Simulation summary

KNa2IrCl6 [R3] by r2SCAN+rVV10 -> electrons per atom (filled shells, K 3p) 6.0, band centre from the valence band top (filled shells, K 3p) -12.71 eV, electrons per atom (filled shells, Ir 5d) 7.4, band centre from the valence band top (filled shells, Ir 5d) -2.05 eV, electrons per atom (filled shells, Cl 3p) 5.5, band centre from the valence band top (filled shells, Cl 3p) -2.92 eV
CrAm2SbO7 [Imma] by r2SCAN+U -> electrons per atom (filled shells, Cr 3d) 4.0, band centre from the valence band top (filled shells, Cr 3d) -3.25 eV, electrons per atom (filled shells, Am 6d) 1.1, band centre from the valence band top (filled shells, Am 6d) -5.17 eV, electrons per atom (filled shells, Am 5f) 6.3, band centre from the valence band top (filled shells, Am 5f) -1.09 eV
Ac2MgTiS6 [C2/m] by r2SCAN meta-GGA -> electrons per atom (filled shells, Ac 6d) 1.7, electrons per atom (filled shells, Ac 5f) 0.5, band centre from the valence band top (filled shells, Ac 5f) -3.39 eV, electrons per atom (filled shells, Ti 3d) 2.5, electrons per atom (filled shells, S 3p) 4.8, band centre from the valence band top (filled shells, S 3p) -2.31 eV
In2O(TeO3)2 [C2/c] by r2SCAN meta-GGA -> electrons per atom (filled shells, Te 5p) 1.9, band centre from the valence band top (filled shells, Te 5p) -4.34 eV, electrons per atom (filled shells, O 2p) 4.9, band centre from the valence band top (filled shells, O 2p) -2.80 eV
NaCdSbS3 [C2/c] by r2SCAN meta-GGA -> electrons per atom (filled shells, Cd 4d) 10, band centre from the valence band top (filled shells, Cd 4d) -7.91 eV, electrons per atom (filled shells, Sb 5s) 1.8, band centre from the valence band top (filled shells, Sb 5s) -8.20 eV, electrons per atom (filled shells, Sb 5p) 2.5, electrons per atom (filled shells, S 3p) 4.9
Y2Pt3InSi4 [P-4m2] by r2SCAN meta-GGA -> electrons per atom (filled shells, Y 4d) 2.2, band centre from the Fermi level (filled shells, Y 4d) -3.01 eV, electrons per atom (filled shells, Pt 5d) 8.9, band centre from the Fermi level (filled shells, Pt 5d) -4.69 eV, electrons per atom (filled shells, In 5s) 0.9, band centre from the Fermi level (filled shells, In 5s) -7.81 eV
CuAg4Au5 [P4/mmm] by r2SCAN meta-GGA -> electrons per atom (filled shells, Cu 3d) 9.8, band centre from the Fermi level (filled shells, Cu 3d) -2.52 eV, electrons per atom (filled shells, Ag 4d) 9.9, band centre from the Fermi level (filled shells, Ag 4d) -4.66 eV, electrons per atom (filled shells, Au 5d) 9.8, band centre from the Fermi level (filled shells, Au 5d) -4.47 eV
Ca10Si6F [I-42m] by r2SCAN meta-GGA -> electrons per atom (filled shells, Si 3p) 4.1, band centre from the Fermi level (filled shells, Si 3p) -1.42 eV, electrons per atom (filled shells, F 2p) 5.8, band centre from the Fermi level (filled shells, F 2p) -7.24 eV
CaYPdPt [Amm2] by r2SCAN meta-GGA -> electrons per atom (filled shells, Y 4d) 1.9, band centre from the Fermi level (filled shells, Y 4d) -2.67 eV, electrons per atom (filled shells, Pd 4d) 9.5, band centre from the Fermi level (filled shells, Pd 4d) -3.08 eV, electrons per atom (filled shells, Pt 5d) 9.2, band centre from the Fermi level (filled shells, Pt 5d) -3.30 eV
CsCmW2O8 [C2/c] by r2SCAN meta-GGA -> electrons per atom (filled shells, W 5d) 3.1, band centre from the valence band top (filled shells, W 5d) -4.14 eV, electrons per atom (filled shells, O 2p) 4.8, band centre from the valence band top (filled shells, O 2p) -2.48 eV
Ca2IrZn3Ge4 [P-4m2] by r2SCAN meta-GGA -> electrons per atom (filled shells, Ir 5d) 8.3, band centre from the Fermi level (filled shells, Ir 5d) -2.68 eV, electrons per atom (filled shells, Zn 3d) 9.9, band centre from the Fermi level (filled shells, Zn 3d) -7.94 eV, electrons per atom (filled shells, Ge 4s) 1.7, band centre from the Fermi level (filled shells, Ge 4s) -8.93 eV
V15Mo [Cmmm] by r2SCAN meta-GGA -> electrons per atom (filled shells, V 3d) 4.0, band centre from the Fermi level (filled shells, V 3d) -1.44 eV, electrons per atom (filled shells, Mo 4d) 5.5, band centre from the Fermi level (filled shells, Mo 4d) -2.23 eV
Sc3Hf4TiN8 [R-3m] by r2SCAN meta-GGA -> electrons per atom (filled shells, Sc 3d) 1.6, band centre from the Fermi level (filled shells, Sc 3d) -4.22 eV, electrons per atom (filled shells, Hf 5d) 2.3, band centre from the Fermi level (filled shells, Hf 5d) -4.89 eV, electrons per atom (filled shells, Ti 3d) 2.5, band centre from the Fermi level (filled shells, Ti 3d) -3.22 eV
RbSr2NbO5 [Immm] by r2SCAN meta-GGA -> electrons per atom (filled shells, Rb 4p) 6.0, band centre from the valence band top (filled shells, Rb 4p) -9.54 eV, electrons per atom (filled shells, Nb 4d) 2.6, band centre from the valence band top (filled shells, Nb 4d) -3.22 eV, electrons per atom (filled shells, O 2p) 5.1, band centre from the valence band top (filled shells, O 2p) -1.65 eV
CeCo12B6 [R-3m] by r2SCAN meta-GGA -> electrons per atom (filled shells, B 2p) 2.7, band centre from the Fermi level (filled shells, B 2p) -4.36 eV
NaTlAs2O6 [C2/c] by r2SCAN meta-GGA -> electrons per atom (filled shells, Tl 6s) 1.8, band centre from the valence band top (filled shells, Tl 6s) -2.40 eV, electrons per atom (filled shells, Tl 6p) 0.6, band centre from the valence band top (filled shells, Tl 6p) -3.55 eV, electrons per atom (filled shells, As 4s) 0.6, band centre from the valence band top (filled shells, As 4s) -9.34 eV